{"compound": "InGaUBr6", "space_group": "P-31c", "method": "r2SCAN+U", "net magnetization [T]": 0.068}
{"compound": "Eu3V2O3S4", "space_group": "P6_3", "method": "DFT (r2SCAN)", "net magnetization [T]": 0.35, "Fermi-level spin polarization [%]": 33}